Computed values

A sheet of HgPH3 [P21/m] (1 layer) was studied in HSE06, where its share of 589 nm light that the free film absorbs equals 0.000 % and its share of 193 nm light that the free film absorbs equals 7.488 %.
A neutral Sb vacancy (site 2 of 3) in Al6AsSb5 [Pmm2] (48-atom cell, from the pure elements) was studied in SCAN+rVV10 (remark: doubtful: it includes the strain energy of another functional's geometry), where its defect formation energy equals 3.74 eV.